At the ωB97M-V/C-PCM//B3LYP-D4 level, the aqueous cleavage of the Si-N bond of Si(NH2)2F-NHSiH3 (a cluster model of silicon nitride) by H3PO4 with H3O⁺ (3 further explicit waters, etchant at 1 mol/L, its parts already together, associative path) (remark: this method missed its lab check) shows a Gibbs energy of the fourth transition state relative to the separated reactants (H transfer, 25 °C) of -85.5 kJ/mol, a Gibbs energy of the fourth intermediate relative to the separated reactants (adduct, 25 °C) of -112.6 kJ/mol, a Gibbs energy of the fifth intermediate relative to the separated reactants (adduct, 25 °C) of -141.3 kJ/mol, a Gibbs energy of the sixth transition state relative to the separated reactants (Si-N breaks, 25 °C) of -92.8 kJ/mol and a Gibbs energy of the product complex relative to the separated reactants (25 °C) of -124.0 kJ/mol. According to r²SCAN-D4/SMD//B3LYP-D4, the Si-O bond-breaking reaction in wet etching of borosilicate glass (modeled as a SiF3-OB(OH)2 cluster) by aqueous HF2⁻ (3 further explicit waters, etchant at 1 mol/L, associative path) (remark: this method missed its lab check) has a Gibbs energy of the fourth transition state relative to the separated reactants (Si-O breaks and H transfer, 25 °C) of -22.3 kJ/mol and a Gibbs energy of the product complex relative to the separated reactants (25 °C) of -67.2 kJ/mol. According to PBE0-D3(BJ)/SMD//B3LYP-D4, the cleavage of the B–N bond by aqueous F⁻ in the B(OH)2-NHSiH3 cluster model of SiBN (3 further explicit waters, etchant at 1 mol/L, associative path) (remark: this method missed its lab check) has a Gibbs energy of the fourth transition state relative to the separated reactants (B-N breaks, 25 °C) of 69.1 kJ/mol and a Gibbs energy of the product complex relative to the separated reactants (25 °C) of 14.0 kJ/mol. At the DLPNO-CCSD(T)/CBS//B3LYP-D4 plus ωB97M-V/SMD solvation level, the aqueous cleavage of the Si-Si bond of SiH(NH2)2-SiH3 (a cluster model of silicon-rich nitride) by HF2⁻ (3 further explicit waters, etchant at 1 mol/L, associative path) (remark: this method missed its lab check) shows a Gibbs energy of the fourth transition state relative to the separated reactants (H transfer, 25 °C) of 0.7 kJ/mol and a Gibbs energy of the product complex relative to the separated reactants (25 °C) of -130.4 kJ/mol. At the PBE0-D3(BJ)/SMD//B3LYP-D4 level, the aqueous cleavage of the Si-N bond of Si(NH2)3-NHSi(CH3)3 (a cluster model of SiCN) by water (helped by H3PO4) (3 further explicit waters, etchant at 1 mol/L, associative path) (remark: this method missed its lab check) shows a Gibbs energy of the fourth transition state relative to the separated reactants (Si-O forms, 25 °C) of -27.3 kJ/mol, a Gibbs energy of the fourth intermediate relative to the separated reactants (adduct, 25 °C) of -60.0 kJ/mol, a Gibbs energy of the fifth intermediate relative to the separated reactants (adduct, 25 °C) of -76.8 kJ/mol, a Gibbs energy of the sixth transition state relative to the separated reactants (H transfer, 25 °C) of -75.6 kJ/mol, a Gibbs energy of the sixth intermediate relative to the separated reactants (adduct, 25 °C) of -99.5 kJ/mol and a Gibbs energy of the seventh transition state relative to the separated reactants (Si-N breaks, 25 °C) of -46.7 kJ/mol. At the ωB97M-V/C-PCM//B3LYP-D4 level, the aqueous oxidation of the Ge-Si bond of Ge(SiH3)(OH)2-SiH3 (a cluster model of SiGe) by H2O2 with HF (3 further explicit waters, etchant at 1 mol/L, its parts already together, multistep oxidation) (remark: this method missed its lab check; no saddle was found, so a constrained structure stands in for it) shows a Gibbs energy of the fourth transition state relative to the separated reactants (Si-O forms, 25 °C) of 14.1 kJ/mol. According to ωB97M-V/C-PCM//B3LYP-D4, the H3O⁺-assisted cleavage of the Si–N bond of Si(NH2)2(OH)-NHSiH3 (a Si3N4 model cluster) by H3PO4 in water (3 further explicit waters, etchant at 1 mol/L, its parts already together, associative path) (remark: this method missed its lab check; no saddle was found, so a constrained structure stands in for it) has a Gibbs energy of the fourth transition state relative to the separated reactants (Si-N breaks, 25 °C) of -50.3 kJ/mol. According to r²SCAN-D4/SMD//B3LYP-D4, the aqueous cleavage of the Si-N bond of Si(NHSiH3)(NH2)2-NHSiH3 (a cluster model of silicon nitride) by HF with H3O⁺ (3 further explicit waters, etchant at 1 mol/L, its parts already together, associative path) (remark: this method missed its lab check) has a Gibbs energy of the fourth transition state relative to the separated reactants (2 H transfers, 25 °C) of -64.1 kJ/mol, a Gibbs energy of the fourth intermediate relative to the separated reactants (adduct, 25 °C) of -123.1 kJ/mol, a Gibbs energy of the fifth transition state relative to the separated reactants (Si-N breaks, 25 °C) of -89.2 kJ/mol and a Gibbs energy of the product complex relative to the separated reactants (25 °C) of -133.0 kJ/mol. According to r²SCAN-D4/SMD//B3LYP-D4, the aqueous cleavage of the Si-N bond of SiF3-N(SiH3)2 (a cluster model of silicon nitride) by F⁻ with NH4⁺ (3 further explicit waters, etchant at 1 mol/L, its parts already together, associative path) (remark: this method missed its lab check) has a Gibbs energy of the fourth transition state relative to the separated reactants (2 H transfers, 25 °C) of -13.3 kJ/mol, a Gibbs energy of the fourth intermediate relative to the separated reactants (adduct, 25 °C) of -34.0 kJ/mol, a Gibbs energy of the fifth transition state relative to the separated reactants (Si-N breaks, 25 °C) of -31.3 kJ/mol and a Gibbs energy of the product complex relative to the separated reactants (25 °C) of -53.5 kJ/mol. At the r²SCAN-D4/SMD//B3LYP-D4 level, the aqueous cleavage of the Si-O bond of SiF3-OSi(CH3)3 (a cluster model of a silylated oxide or low-k film) by acid hydrolysis with H3O⁺ (3 further explicit waters, etchant at 1 mol/L, associative path) (remark: this method missed its lab check; the vibrations don't confirm a saddle) shows a Gibbs energy of the fourth transition state relative to the separated reactants (Si-O breaks, 25 °C) of 68.4 kJ/mol. At the ωB97M-V/C-PCM//B3LYP-D4 level, the aqueous cleavage of the Si-O bond of SiF3-OB(OH)3⁻ (a cluster model of borosilicate glass) by water (3 further explicit waters, in pure water, associative path) (remark: this method missed its lab check; no saddle was found, so a constrained structure stands in for it) shows a Gibbs energy of the fourth transition state relative to the separated reactants (Si-O breaks, 25 °C) of 20.4 kJ/mol. According to DLPNO-CCSD(T)/CBS//B3LYP-D4 plus ωB97M-V/SMD solvation, Si–N bond cleavage in Si(NH2)F2-NH2 (silicon nitride cluster model) via acid hydrolysis with aqueous H3O⁺ (3 further explicit waters, etchant at 1 mol/L, associative path) (remark: this method missed its lab check) has a Gibbs energy of the fourth transition state relative to the separated reactants (Si-O forms, 25 °C) of -48.8 kJ/mol, a Gibbs energy of the fifth intermediate relative to the separated reactants (adduct, 25 °C) of -74.4 kJ/mol, a Gibbs energy of the fifth transition state relative to the separated reactants (Si-N breaks and H transfer, 25 °C) of -12.9 kJ/mol and a Gibbs energy of the product complex relative to the separated reactants (25 °C) of -113.7 kJ/mol. According to LC-ωPBE-D3(BJ)/SMD//B3LYP-D4, aqueous Si–O hydrolysis (cluster: Si(OH)2F-OSiH3, model for: SiO2, reagent: H2O, assisting species: H3PO4) (3 further explicit waters, etchant at 1 mol/L, associative path) (remark: this method missed its lab check) has a Gibbs energy of the fourth transition state relative to the separated reactants (Si-O breaks, 25 °C) of 51.8 kJ/mol and a Gibbs energy of the product complex relative to the separated reactants (25 °C) of 27.7 kJ/mol. At the LC-ωPBE-D3(BJ)/SMD//B3LYP-D4 level, F⁻-induced Si-O bond rupture with NH4⁺ present in the Si(OH)F2-OSiH3 cluster model of SiO2 in aqueous media (3 further explicit waters, etchant at 1 mol/L, its parts already together, associative path) (remark: this method missed its lab check; the vibrations don't confirm a saddle) shows a Gibbs energy of the fourth transition state relative to the separated reactants (Si-O breaks, 25 °C) of 37.8 kJ/mol. At the ωB97M-V/C-PCM//B3LYP-D4 level, the wet-etch step in which aqueous F⁻ breaks the Si-O bond of SiF3-OGe(OH)3 (cluster model for SiGe oxide) (3 further explicit waters, etchant at 1 mol/L, associative path) (remark: this method missed its lab check) shows a Gibbs energy of the fourth transition state relative to the separated reactants (Si-O breaks, 25 °C) of -22.4 kJ/mol and a Gibbs energy of the product complex relative to the separated reactants (25 °C) of -37.2 kJ/mol. According to PBE0-D3(BJ)/SMD//B3LYP-D4, the aqueous cleavage of the Si-O bond of Si(CH(CH3)2)(OH)2-OSiH3 (a cluster model of a low-k film or a silane's monolayer) by HF with H3O⁺ (3 further explicit waters, etchant at 1 mol/L, its parts already together, associative path) (remark: this method missed its lab check; in ωB97M-V/SMD it lies below a neighboring minimum, so is no barrier from that side) has a Gibbs energy of the fourth transition state relative to the separated reactants (Si-O breaks, 25 °C) of 49.5 kJ/mol. According to PBE0-D3(BJ)/SMD//B3LYP-D4, aqueous-phase silicon–nitrogen bond hydrolysis assisted by H3PO4 in silicon nitride modeled as the Si(NH2)3-NHSi(OH)3 cluster (3 further explicit waters, etchant at 1 mol/L, associative path) (remark: this method missed its lab check) has a Gibbs energy of the fourth transition state relative to the separated reactants (Si-O forms, 25 °C) of -41.8 kJ/mol, a Gibbs energy of the fourth intermediate relative to the separated reactants (adduct, 25 °C) of -74.4 kJ/mol, a Gibbs energy of the fifth transition state relative to the separated reactants (2 H transfers, 25 °C) of -69.7 kJ/mol, a Gibbs energy of the fifth intermediate relative to the separated reactants (adduct, 25 °C) of -102.3 kJ/mol, a Gibbs energy of the sixth transition state relative to the separated reactants (Si-O breaks, 25 °C) of -34.5 kJ/mol and a Gibbs energy of the sixth intermediate relative to the separated reactants (adduct, 25 °C) of -74.4 kJ/mol. At the LC-ωPBE-D3(BJ)/SMD//B3LYP-D4 level, the aqueous cleavage of the Zn-O bond of Zn(OH)(H2O)2-OGa(OH)2(H2O) (a cluster model of an oxide of In, Ga, Zn or Sn, such as IGZO or ITO) by oxalic acid (3 further explicit waters, etchant at 1 mol/L, a path on which the metal first binds the new group) (remark: this method missed its lab check; includes the metal's uptake of water; the metal may hold too few waters; forms with a further bridge, which can be much lower, were left out) shows a Gibbs energy of the fourth transition state relative to the separated reactants (Zn-O breaks, 25 °C) of -40.9 kJ/mol and a Gibbs energy of the product complex relative to the separated reactants (25 °C) of -65.2 kJ/mol. According to ωB97M-V/SMD//B3LYP-D4, the breaking of the Si-Sn bond in a cluster model of SiGeSn, SiH2(OH)-SnH3, on reaction with HF2⁻ in the aqueous phase (3 further explicit waters, etchant at 1 mol/L, direct path with no adduct) (remark: this method missed its lab check) has a Gibbs energy of the fourth transition state relative to the separated reactants (2 H transfers, 25 °C) of 6.3 kJ/mol and a Gibbs energy of the product complex relative to the separated reactants (25 °C) of -92.9 kJ/mol. According to r²SCAN-D4/SMD//B3LYP-D4, the oxidation of the Ge–Si bond in the SiGe cluster model Ge(SiH3)(OH)2-SiH3 by HO2⁻ in water (3 further explicit waters, etchant at 1 mol/L, multistep oxidation) (remark: this method missed its lab check) has a Gibbs energy of the fourth transition state relative to the separated reactants (Ge-O forms and O-O breaks, 25 °C) of 1.7 kJ/mol and a Gibbs energy of the product complex relative to the separated reactants (25 °C) of -460.6 kJ/mol. At the r²SCAN-D4/SMD//B3LYP-D4 level, aqueous Ti-O scission with H3PO4 as the etching species (Ti(OH)3-OTi(OH)3 cluster for TiO2) (3 further explicit waters, etchant at 1 mol/L, a path on which the metal first binds the new group) (remark: this method missed its lab check; in ωB97M-V/SMD it lies below a neighboring minimum, so is no barrier from that side; includes the metal's uptake of water; the metal may hold too few waters; forms with a further bridge, which can be much lower, were left out) shows a Gibbs energy of the fourth transition state relative to the separated reactants (Ti-O breaks, 25 °C) of 0.9 kJ/mol. According to LC-ωPBE-D3(BJ)/SMD//B3LYP-D4, Si–N bond scission by NH4⁺/HF2⁻ in water for the SiF3-NHSiH3 cluster model of silicon nitride (3 further explicit waters, etchant at 1 mol/L, its parts already together, associative path) (remark: this method missed its lab check; no saddle was found, so a constrained structure stands in for it) has a Gibbs energy of the fourth transition state relative to the separated reactants (Si-N breaks, 25 °C) of -41.2 kJ/mol. At the ωB97M-V/SMD//B3LYP-D4 level, the aqueous cleavage of the Ti-N bond of Ti(OOH)(OH)2-NHTi(OH)3 (a cluster model of titanium nitride in peroxide) by HO2⁻ (keeping its O-O bond) (3 further explicit waters, etchant at 1 mol/L, a path on which the metal first binds the new group) (remark: this method missed its lab check; includes the metal's uptake of water; the metal may hold too few waters; forms with a further bridge, which can be much lower, were left out) shows a Gibbs energy of the fourth transition state relative to the separated reactants (Ti-N breaks, 25 °C) of -42.3 kJ/mol and a Gibbs energy of the product complex relative to the separated reactants (25 °C) of -116.8 kJ/mol. At the ωB97M-V/SMD//B3LYP-D4 level, Si–N bond cleavage by aqueous OH⁻ in the silicon nitride cluster model Si(NH2)F2-N(SiH3)2 (3 further explicit waters, etchant at 1 mol/L, associative path) (remark: this method missed its lab check; in ωB97M-V/SMD it lies below a neighboring minimum, so is no barrier from that side) shows a Gibbs energy of the fourth transition state relative to the separated reactants (H transfer, 25 °C) of -5.4 kJ/mol. According to DLPNO-CCSD(T)/CBS//B3LYP-D4 plus ωB97M-V/SMD solvation, the wet chemical oxidation of the Si-Si bond in silicon (cluster model Si(SiH3)F2-SiH3) by aqueous HO2⁻ (3 further explicit waters, etchant at 1 mol/L, multistep oxidation) (remark: this method missed its lab check) has a Gibbs energy of the fourth transition state relative to the separated reactants (Si-O forms, Si-Si breaks, O-O breaks and H transfer, 25 °C) of -23.3 kJ/mol and a Gibbs energy of the product complex relative to the separated reactants (25 °C) of -600.2 kJ/mol. At the LC-ωPBE-D3(BJ)/SMD//B3LYP-D4 level, aqueous-phase silicon–nitrogen bond hydrolysis assisted by H2SO4 in silicon nitride modeled as the Si(NH2)3-NHSiH3 cluster (3 further explicit waters, etchant at 1 mol/L, its parts already together, associative path) (remark: this method missed its lab check) shows a Gibbs energy of the fourth transition state relative to the separated reactants (Si-O forms, 25 °C) of -73.1 kJ/mol, a Gibbs energy of the fourth intermediate relative to the separated reactants (adduct, 25 °C) of -111.9 kJ/mol, a Gibbs energy of the fifth intermediate relative to the separated reactants (adduct, 25 °C) of -122.1 kJ/mol, a Gibbs energy of the sixth intermediate relative to the separated reactants (adduct, 25 °C) of -148.3 kJ/mol, a Gibbs energy of the seventh transition state relative to the separated reactants (Si-N breaks, 25 °C) of -109.8 kJ/mol and a Gibbs energy of the product complex relative to the separated reactants (25 °C) of -135.9 kJ/mol. At the LC-ωPBE-D3(BJ)/SMD//B3LYP-D4 level, the aqueous cleavage of the Si-N bond of Si(NH2)3-N(SiH3)2 (a cluster model of silicon nitride) by acid hydrolysis with H3O⁺ (3 further explicit waters, etchant at 1 mol/L, associative path) (remark: this method missed its lab check; in ωB97M-V/SMD it lies below a neighboring minimum, so is no barrier from that side) shows a Gibbs energy of the fourth transition state relative to the separated reactants (H transfer, 25 °C) of -32.9 kJ/mol. At the r²SCAN-D4/SMD//B3LYP-D4 level, attack by H2O2, with retention of its O–O bond, that ruptures the Nb–O bond of a NbO(OH)2-ONbO(OH)2 cluster representing Nb2O5 in aqueous medium (3 further explicit waters, etchant at 1 mol/L, a path on which the metal first binds the new group) (remark: this method missed its lab check; no saddle was found, so a constrained structure stands in for it; includes the metal's uptake of water; the metal may hold too few waters; forms with a further bridge, which can be much lower, were left out) shows a Gibbs energy of the fourth transition state relative to the separated reactants (Nb-O breaks, 25 °C) of -18.7 kJ/mol. At the ωB97M-V/SMD//B3LYP-D4 level, the aqueous cleavage of the B-N bond of B(OH)2-NHBH2 (a cluster model of boron nitride) by HF with H3O⁺ (3 further explicit waters, etchant at 1 mol/L, its parts already together, associative path) (remark: this method missed its lab check) shows a Gibbs energy of the fourth transition state relative to the separated reactants (B-N breaks and H transfer, 25 °C) of 33.5 kJ/mol and a Gibbs energy of the product complex relative to the separated reactants (25 °C) of -9.1 kJ/mol. At the ωB97M-V/SMD//B3LYP-D4 level, the aqueous cleavage of the Si-O bond of Si(OH)F2-OSiH3 (a cluster model of SiO2) by water (helped by acetic acid) (3 further explicit waters, etchant at 1 mol/L, associative path) (remark: this method missed its lab check; in ωB97M-V/SMD it lies below a neighboring minimum, so is no barrier from that side) shows a Gibbs energy of the fourth transition state relative to the separated reactants (Si-O breaks, 25 °C) of 35.7 kJ/mol. According to PBE0-D3(BJ)/SMD//B3LYP-D4, aqueous-phase OH⁻ attack cleaving the Si–O linkage of a SiF3-OAs(OH)2 cluster representing arsenic-doped oxide (3 further explicit waters, etchant at 1 mol/L, associative path) (remark: this method missed its lab check; in ωB97M-V/SMD it lies below a neighboring minimum, so is no barrier from that side) has a Gibbs energy of the fourth transition state relative to the separated reactants (H transfer, 25 °C) of -13.4 kJ/mol and a Gibbs energy of the fifth transition state relative to the separated reactants (Si-O breaks and H transfer, 25 °C) of -17.6 kJ/mol. At the r²SCAN-D4/SMD//B3LYP-D4 level, Zr-O bond breaking by HF(aq) plus H3O⁺(aq) in ZrO2 modeled as a Zr(OH)2F-OZr(OH)3 cluster (3 further explicit waters, etchant at 1 mol/L, its parts already together, a path on which the metal first binds the new group) (remark: this method missed its lab check; includes the metal's uptake of water; the metal may hold too few waters; forms with a further bridge, which can be much lower, were left out) shows a Gibbs energy of the fourth transition state relative to the separated reactants (Zr-O breaks, 25 °C) of -110.1 kJ/mol and a Gibbs energy of the product complex relative to the separated reactants (25 °C) of -125.4 kJ/mol.